At the PET-OMat-S+D3(BJ) (machine-learned potential) level, Sr₂InTaO₆ (C2/m) (ε_biax = +3% in the (100) plane, all other strains zero) shows a ΔE vs. the undeformed cell of 25.57 meV/atom and an average in-plane stress (tensile positive) of 9.248 GPa.
According to DFT (PBE), TaNbVN₃ (P6̄) ((0001) plane strained biaxially by -3%) has a ΔE vs. the undeformed cell of 40.52 meV/atom and an average in-plane stress (tensile positive) of -20.18 GPa.
At the DFT (PBEsol) level, ScInN2 (R-3m) (-1% biaxial strain in the (0001) plane) shows a ΔE vs. the undeformed cell of 3.330 meV/atom and an average in-plane stress (tensile positive) of -4.588 GPa.
At the DFT (PBEsol) level, Na2PtH4 (I4/mmm) (-1.5% biaxial strain in the (100) plane) shows a ΔE vs. the undeformed cell of 1.266 meV/atom and an average in-plane stress (tensile positive) of -0.910 GPa.
At the DFT (PBEsol) level, LaY₃N₄ (Cmmm) ((001) plane strained biaxially by -2%) shows a ΔE vs. the undeformed cell of 13.43 meV/atom and an average in-plane stress (tensile positive) of -7.125 GPa.
At the CHGNet 0.3.0 (machine-learned potential) level, α-B (shear strain of +3.6% between the [11̄00] and [0001] directions) shows a ΔE vs. the undeformed cell of 2.859 meV/atom and a shear stress τ of 3.245 GPa.
According to PET-OMAD-S (machine-learned potential), LiCuIn₂Se₄ (I4̄) ((001) plane strained biaxially by -1.2%) has a ΔE vs. the undeformed cell of 1.023 meV/atom and an average in-plane stress (tensile positive) of -0.558 GPa.
At the DFT (PBE) level, PbCd3Se2Te2 (Pm) (-2.4% biaxial strain in the (010) plane) shows a ΔE vs. the undeformed cell of 5.643 meV/atom and an average in-plane stress (tensile positive) of -0.976 GPa.